Task: estimate the HSE06 with spin–orbit coupling result for n-type conduction in AgSnSbS4 in Imma.
Answer: 600 K Seebeck coefficient when doped to 1e+18 carriers per cubic centimeter -287 μV/K, 600 K Seebeck coefficient when doped to 1e+19 carriers per cubic centimeter -252 μV/K and 600 K Seebeck coefficient when doped to 1e+20 carriers per cubic centimeter -113 μV/K

Q: What does HSE06 with spin–orbit coupling give for holes in Ga4As3P in P-43m?
A: The 600 K Seebeck coefficient when doped to 1e+18 carriers per cubic centimeter is 554 μV/K, the 600 K Seebeck coefficient when doped to 1e+19 carriers per cubic centimeter is 358 μV/K, the 600 K Seebeck coefficient when doped to 1e+20 carriers per cubic centimeter is 184 μV/K and the 600 K Seebeck coefficient when doped to 1e+21 carriers per cubic centimeter is 74 μV/K.

Task: estimate the r2SCAN with spin–orbit coupling result for electrons in MgPtAu2O4 in P2/m (remark: The undoped crystal's own electrons and holes change the coefficient by 10 μV/K or more up to 10¹⁹ per cm³ at 300 K, up to 10²⁰ at 600 K and up to 10²⁰ at 900 K, and the second set's often at heavier doping and lower temperature too. Those values, of which some even have their sign reversed, hang on the gap, and on giving electrons and holes the same relaxation time. r2SCAN usually makes a gap too narrow. HSE06 gives these bands a gap of 0.75 eV).
Answer: 600 K Seebeck coefficient when doped to 1e+18 carriers per cubic centimeter 27 μV/K, 600 K Seebeck coefficient when doped to 1e+19 carriers per cubic centimeter -22 μV/K, 600 K Seebeck coefficient when doped to 1e+20 carriers per cubic centimeter -204 μV/K and 600 K Seebeck coefficient when doped to 1e+21 carriers per cubic centimeter -101 μV/K

Q: What does r2SCAN with spin–orbit coupling give for holes in Li2Nb4O11 in C2/m (remark: The holes are so heavy that they may hop rather than move in bands, which the calculation assumes)?
A: The 600 K Seebeck coefficient when doped to 1e+18 carriers per cubic centimeter is 773 μV/K, the 600 K Seebeck coefficient when doped to 1e+19 carriers per cubic centimeter is 574 μV/K, the 600 K Seebeck coefficient when doped to 1e+20 carriers per cubic centimeter is 375 μV/K and the 600 K Seebeck coefficient when doped to 1e+21 carriers per cubic centimeter is 172 μV/K.

Task: estimate the HSE06 with spin–orbit coupling result for holes in Be2(BO3)F in R-3c.
Answer: 600 K Seebeck coefficient when doped to 1e+18 carriers per cubic centimeter 760 μV/K, 600 K Seebeck coefficient when doped to 1e+19 carriers per cubic centimeter 562 μV/K, 600 K Seebeck coefficient when doped to 1e+20 carriers per cubic centimeter 366 μV/K and 600 K Seebeck coefficient when doped to 1e+21 carriers per cubic centimeter 185 μV/K

Task: estimate the HSE06 with spin–orbit coupling result for holes in BaIrIn4 in Pmma.
Answer: 600 K Seebeck coefficient when doped to 1e+18 carriers per cubic centimeter 10 μV/K, 600 K Seebeck coefficient when doped to 1e+19 carriers per cubic centimeter 10 μV/K, 600 K Seebeck coefficient when doped to 1e+20 carriers per cubic centimeter 10 μV/K and 600 K Seebeck coefficient when doped to 1e+21 carriers per cubic centimeter 10 μV/K

Task: estimate the HSE06 with spin–orbit coupling result for holes in BaTe2 (barium ditelluride) in I4/mcm.
Answer: 600 K Seebeck coefficient when doped to 1e+18 carriers per cubic centimeter 504 μV/K, 600 K Seebeck coefficient when doped to 1e+19 carriers per cubic centimeter 309 μV/K, 600 K Seebeck coefficient when doped to 1e+20 carriers per cubic centimeter 136 μV/K and 600 K Seebeck coefficient when doped to 1e+21 carriers per cubic centimeter 46 μV/K

Q: What does HSE06 with spin–orbit coupling give for n-type conduction in IrSbAs in P2_1/c?
A: The 600 K Seebeck coefficient when doped to 1e+18 carriers per cubic centimeter is -705 μV/K, the 600 K Seebeck coefficient when doped to 1e+19 carriers per cubic centimeter is -508 μV/K, the 600 K Seebeck coefficient when doped to 1e+20 carriers per cubic centimeter is -322 μV/K and the 600 K Seebeck coefficient when doped to 1e+21 carriers per cubic centimeter is -159 μV/K.

Q: What does r2SCAN with spin–orbit coupling give for holes in monoclinic dilithium carbonate (remark: The holes are so heavy that they may hop rather than move in bands, which the calculation assumes)?
A: The 600 K Seebeck coefficient when doped to 1e+18 carriers per cubic centimeter is 863 μV/K, the 600 K Seebeck coefficient when doped to 1e+19 carriers per cubic centimeter is 664 μV/K, the 600 K Seebeck coefficient when doped to 1e+20 carriers per cubic centimeter is 466 μV/K and the 600 K Seebeck coefficient when doped to 1e+21 carriers per cubic centimeter is 266 μV/K.

Task: estimate the HSE06 with spin–orbit coupling result for n-type conduction in Ca3Ta2O8 in C2/c (remark: The electrons are so heavy that they may hop rather than move in bands, which the calculation assumes).
Answer: 600 K Seebeck coefficient when doped to 1e+18 carriers per cubic centimeter -795 μV/K, 600 K Seebeck coefficient when doped to 1e+19 carriers per cubic centimeter -596 μV/K, 600 K Seebeck coefficient when doped to 1e+20 carriers per cubic centimeter -398 μV/K and 600 K Seebeck coefficient when doped to 1e+21 carriers per cubic centimeter -201 μV/K

Task: estimate the HSE06 with spin–orbit coupling result for holes in scheelite-type lanthanum orthoarsenate (remark: The holes are so heavy that they may hop rather than move in bands, which the calculation assumes).
Answer: 600 K Seebeck coefficient when doped to 1e+18 carriers per cubic centimeter 874 μV/K, 600 K Seebeck coefficient when doped to 1e+19 carriers per cubic centimeter 676 μV/K, 600 K Seebeck coefficient when doped to 1e+20 carriers per cubic centimeter 477 μV/K and 600 K Seebeck coefficient when doped to 1e+21 carriers per cubic centimeter 281 μV/K

Task: estimate the r2SCAN with spin–orbit coupling result for n-type conduction in luzonite-type InGa3N4.
Answer: 600 K Seebeck coefficient when doped to 1e+18 carriers per cubic centimeter -330 μV/K, 600 K Seebeck coefficient when doped to 1e+19 carriers per cubic centimeter -151 μV/K and 600 K Seebeck coefficient when doped to 1e+20 carriers per cubic centimeter -47 μV/K